## La4Sn3PbO4 in I4mm, no. 107
SevenNet-0 (machine-learned potential) results
G_Hill: 15.22 GPa
aggregate Young's modulus Y (VRH): 41.63 GPa
highest Γ-point phonon frequency of the simulation cell: 421.5 1/cm
ΔH_mix relative to LaSnO (P4/nmm) and LaPbO (P4/nmm): 8.104 meV per atom
Poisson's ratio from the Hill-averaged bulk and shear moduli: 0.368
isotropic aggregate VP: 3.265 km/s

## Pb3SSe2 in C2/m, no. 12
DFT (r2SCAN) results
G_Hill: 30.21 GPa
aggregate Young's modulus Y (VRH): 76.28 GPa
Poisson's ratio from the Hill-averaged bulk and shear moduli: 0.262
isotropic aggregate VP: 3.450 km/s
speed of sound (shear waves, polycrystal): 1.958 km/s
elastic-constant Debye temperature TD: 212.2 K

## Pd3AuSn6 in R-3m, no. 166
PET-OMAD-S (machine-learned potential) results
G_Hill: 23.26 GPa
aggregate Young's modulus Y (VRH): 64.21 GPa
elastic modulus C11: 112.6 GPa
elastic modulus C12: 77.07 GPa
elastic modulus C13: 72.79 GPa
elastic modulus C33: 137.4 GPa

## BaYLiSe3 in P21/m, no. 11
DFT-PBEsol results
G_Hill: 25.90 GPa
aggregate Young's modulus Y (VRH): 64.88 GPa
highest Γ-point phonon frequency of the simulation cell: 403.2 1/cm
Poisson's ratio from the Hill-averaged bulk and shear moduli: 0.253
isotropic aggregate VP: 4.011 km/s
speed of sound (shear waves, polycrystal): 2.308 km/s

## Ti6In2N in P4/mmm, no. 123
PET-OMAD-S (machine-learned potential) results
G_Hill: 50.08 GPa
aggregate Young's modulus Y (VRH): 132.3 GPa
elastic modulus C11: 183.5 GPa
elastic modulus C12: 107.1 GPa
elastic modulus C13: 96.26 GPa
elastic modulus C33: 152.9 GPa

## Mg3PdAl3Ge2 in P-62m, no. 189
PET-OMat-S (machine-learned potential) results
G_Hill: 32.26 GPa
aggregate Young's modulus Y (VRH): 84.42 GPa
elastic modulus C11: 118.4 GPa
elastic modulus C12: 58.14 GPa
elastic modulus C13: 47.92 GPa
elastic modulus C33: 116.4 GPa

## LiBaAlF6 in P312, no. 149
PET-MAD-S 1.6 (machine-learned potential) results
G_Hill: 23.54 GPa
aggregate Young's modulus Y (VRH): 62.05 GPa
elastic modulus C11: 85.58 GPa
elastic modulus C12: 35.66 GPa
elastic modulus C13: 43.19 GPa
elastic modulus C33: 98.82 GPa

## HgPF6Br in P1, no. 1
PET-MAD-S 1.6+D3(BJ) (machine-learned potential) results
G_Hill: 8.22 GPa
aggregate Young's modulus Y (VRH): 22.17 GPa
Poisson's ratio from the Hill-averaged bulk and shear moduli: 0.349

## AgGa2AsSe2 in F222, no. 22
PET-OMat-S (machine-learned potential) results
G_Hill: 22.82 GPa
aggregate Young's modulus Y (VRH): 59.77 GPa
Poisson's ratio from the Hill-averaged bulk and shear moduli: 0.310
isotropic aggregate VP: 3.964 km/s
speed of sound (shear waves, polycrystal): 2.082 km/s
elastic-constant Debye temperature TD: 236.3 K

## BaSr3Au4Sn2 in C2, no. 5
PET-MAD-S 1.6 (machine-learned potential) results
G_Hill: 18.49 GPa
aggregate Young's modulus Y (VRH): 49.19 GPa
highest Γ-point phonon frequency of the simulation cell: 131.3 1/cm
ΔH_mix relative to Ba2Au2Sn (Immm) and Sr2Au2Sn (Immm): 8.637 meV per atom
Poisson's ratio from the Hill-averaged bulk and shear moduli: 0.330
isotropic aggregate VP: 2.946 km/s

## CoPtCu in P4mm, no. 99
SevenNet-0 (machine-learned potential) results
G_Hill: 53.71 GPa
aggregate Young's modulus Y (VRH): 146.4 GPa
elastic modulus C11: 288.3 GPa
elastic modulus C12: 106.2 GPa
elastic modulus C13: 154.9 GPa
elastic modulus C33: 201.4 GPa

## NbRu3Ge2 in P4/mmm
MACE-MPA-0 (machine-learned potential) results
G_Hill: 77.06 GPa
aggregate Young's modulus Y (VRH): 209.4 GPa
elastic modulus C11: 406.1 GPa
elastic modulus C12: 155.4 GPa
elastic modulus C13: 198.8 GPa
elastic modulus C33: 310.5 GPa

## Cu4Ag2Al9 in C2
EAM (force field) results
G_Hill: 36.19 GPa
aggregate Young's modulus Y (VRH): 97.80 GPa
highest Γ-point phonon frequency of the simulation cell: 289.1 1/cm
ΔH_mix relative to Ag2Al3 (Immm) and Cu2Al3 (Immm): 4.311 meV per atom
Poisson's ratio from the Hill-averaged bulk and shear moduli: 0.351
isotropic aggregate VP: 5.577 km/s

## Cd4As3P5 in P1
SevenNet-l3i5 (machine-learned potential) results
G_Hill: 14.15 GPa
aggregate Young's modulus Y (VRH): 38.57 GPa
highest Γ-point phonon frequency of the simulation cell: 399.2 1/cm
ΔH_mix relative to CdP2 (Pna21) and CdAs2 (Pna21): 24.66 meV per atom
Poisson's ratio from the Hill-averaged bulk and shear moduli: 0.363
isotropic aggregate VP: 3.861 km/s

## Ca4CdCu3O8 in I4/mmm, no. 139
MACE-MPA-0 (machine-learned potential) results
G_Hill: 57.71 GPa
aggregate Young's modulus Y (VRH): 148.6 GPa
highest Γ-point phonon frequency of the simulation cell: 644.7 1/cm
ΔH_mix relative to CaCuO2 (P4/mmm) and CaCdO2 (P4/mmm): 8.327 meV per atom
Poisson's ratio from the Hill-averaged bulk and shear moduli: 0.287
isotropic aggregate VP: 6.327 km/s

## FeIr2Ni8 in C2/m, no. 12
DFT (r2SCAN) results
remark: doubtful
G_Hill: 108.1 GPa
aggregate Young's modulus Y (VRH): 281.2 GPa
Poisson's ratio from the Hill-averaged bulk and shear moduli: 0.301
isotropic aggregate VP: 5.623 km/s
speed of sound (shear waves, polycrystal): 3.002 km/s
elastic-constant Debye temperature TD: 443.0 K

## Mg2Hg4Se5S in P1
PET-MAD-S 1.6 (machine-learned potential) results
G_Hill: 14.24 GPa
aggregate Young's modulus Y (VRH): 38.84 GPa
highest Γ-point phonon frequency of the simulation cell: 314.3 1/cm
ΔH_mix relative to MgHg2S3 (Cm) and MgHg2Se3 (Cm): 3.748 meV per atom
Poisson's ratio from the Hill-averaged bulk and shear moduli: 0.364
isotropic aggregate VP: 3.244 km/s

## Sn6Si3Ge in R3m
PET-OMAD-S (machine-learned potential) results
G_Hill: 23.14 GPa
aggregate Young's modulus Y (VRH): 60.35 GPa
elastic modulus C11: 86.41 GPa
elastic modulus C12: 35.00 GPa
elastic modulus C13: 31.02 GPa
elastic modulus C33: 95.75 GPa

## Na2CdCl4 in Cmmm, no. 65
vdW-DF-C09 results
G_Hill: 12.11 GPa
aggregate Young's modulus Y (VRH): 30.18 GPa
Poisson's ratio from the Hill-averaged bulk and shear moduli: 0.246
isotropic aggregate VP: 3.514 km/s
speed of sound (shear waves, polycrystal): 2.039 km/s
elastic-constant Debye temperature TD: 232.1 K

## LaNi2SbC in Cmcm, no. 63
MACE-MPA-0 (machine-learned potential) results
G_Hill: 44.40 GPa
aggregate Young's modulus Y (VRH): 115.6 GPa
highest Γ-point phonon frequency of the simulation cell: 744.7 1/cm
Poisson's ratio from the Hill-averaged bulk and shear moduli: 0.301
isotropic aggregate VP: 4.542 km/s
speed of sound (shear waves, polycrystal): 2.422 km/s

## AgHgS in C2/m, no. 12
DFT (r2SCAN) results
G_Hill: 6.01 GPa
aggregate Young's modulus Y (VRH): 16.80 GPa
Poisson's ratio from the Hill-averaged bulk and shear moduli: 0.398
isotropic aggregate VP: 2.131 km/s
speed of sound (shear waves, polycrystal): 0.879 km/s
elastic-constant Debye temperature TD: 102.3 K

## Cs2K2Mg4Sb3As in I4mm, no. 107
PET-MAD-S 1.6 (machine-learned potential) results
G_Hill: 13.69 GPa
aggregate Young's modulus Y (VRH): 33.45 GPa
highest Γ-point phonon frequency of the simulation cell: 291.9 1/cm
ΔH_mix relative to CsKMg2Sb2 (P4mm) and CsKMg2As2 (P4mm): 9.605 meV per atom
Poisson's ratio from the Hill-averaged bulk and shear moduli: 0.222
isotropic aggregate VP: 3.226 km/s

## Cd3Zn2Te5 in I-4m2, no. 119
bond-order (force field) results
G_Hill: 19.79 GPa
aggregate Young's modulus Y (VRH): 51.69 GPa
elastic modulus C11: 69.52 GPa
elastic modulus C12: 28.11 GPa
elastic modulus C13: 35.72 GPa
elastic modulus C33: 60.78 GPa

## MgY2CoC in P4/mmm, no. 123
PET-OMat-S (machine-learned potential) results
G_Hill: 46.62 GPa
aggregate Young's modulus Y (VRH): 119.3 GPa
elastic modulus C11: 178.2 GPa
elastic modulus C12: 19.83 GPa
elastic modulus C13: 45.18 GPa
elastic modulus C33: 255.9 GPa

## BaCaAuO2Cl in P2/m, no. 10
hybrid DFT (HSE06) results
G_Hill: 19.06 GPa
aggregate Young's modulus Y (VRH): 50.41 GPa
ΔH_mix relative to Ba2AuO2Cl (R-3m) and Ca2AuO2Cl (R-3m): 34.45 meV per atom
Poisson's ratio from the Hill-averaged bulk and shear moduli: 0.322
isotropic aggregate VP: 3.662 km/s
speed of sound (shear waves, polycrystal): 1.876 km/s

## Ti2FeIr in P4/mmm, no. 123
PET-OMat-S (machine-learned potential) results
G_Hill: 58.49 GPa
aggregate Young's modulus Y (VRH): 158.7 GPa
elastic modulus C11: 246.5 GPa
elastic modulus C12: 139.1 GPa
elastic modulus C13: 164.0 GPa
elastic modulus C33: 236.3 GPa

## RaSr2S3 in P-3m1
PET-MAD-S 1.6 (machine-learned potential) results
G_Hill: 29.65 GPa
aggregate Young's modulus Y (VRH): 74.61 GPa
elastic modulus C11: 85.86 GPa
elastic modulus C12: 30.21 GPa
elastic modulus C13: 36.63 GPa
elastic modulus C33: 84.69 GPa

## TaTi5WCo5 in Imm2, no. 44
MACE-MPA-0 (machine-learned potential) results
G_Hill: 54.38 GPa
aggregate Young's modulus Y (VRH): 148.6 GPa
highest Γ-point phonon frequency of the simulation cell: 288.1 1/cm
ΔH_mix relative to Ti6WCo5 (Immm) and Ta6WCo5 (Immm): 1.685 meV per atom
Poisson's ratio from the Hill-averaged bulk and shear moduli: 0.366
isotropic aggregate VP: 5.364 km/s

## Sc5Se4S in Immm, no. 71
PET-MAD-S 1.6 (machine-learned potential) results
G_Hill: 48.56 GPa
aggregate Young's modulus Y (VRH): 123.4 GPa
Poisson's ratio from the Hill-averaged bulk and shear moduli: 0.271
isotropic aggregate VP: 5.665 km/s
speed of sound (shear waves, polycrystal): 3.176 km/s
elastic-constant Debye temperature TD: 389.3 K

## PbGeO4 in Pnc2, no. 30
MACE-MPA-0 (machine-learned potential) results
G_Hill: 23.76 GPa
aggregate Young's modulus Y (VRH): 66.35 GPa
highest Γ-point phonon frequency of the simulation cell: 647.5 1/cm
ΔH_mix relative to PbO2 (Pbcn) and GeO2 (Pbcn): 67.71 meV per atom
Poisson's ratio from the Hill-averaged bulk and shear moduli: 0.396
isotropic aggregate VP: 4.185 km/s

## RaI4 in P-1, no. 2
PET-MAD-S 1.6 (machine-learned potential) results
G_Hill: 5.91 GPa
aggregate Young's modulus Y (VRH): 15.35 GPa
Poisson's ratio from the Hill-averaged bulk and shear moduli: 0.299
isotropic aggregate VP: 1.941 km/s
speed of sound (shear waves, polycrystal): 1.039 km/s
elastic-constant Debye temperature TD: 97.49 K

## CsRbSr2Cl6 in Cmmm, no. 65
hybrid DFT (HSE06) results
G_Hill: 9.78 GPa
aggregate Young's modulus Y (VRH): 25.38 GPa
Poisson's ratio from the Hill-averaged bulk and shear moduli: 0.297
isotropic aggregate VP: 3.446 km/s
speed of sound (shear waves, polycrystal): 1.852 km/s
elastic-constant Debye temperature TD: 187.7 K